Computed values

## monoclinic Al2RuSc (P2_1/m, #11)
r²SCAN results
volume: 17 Å³/atom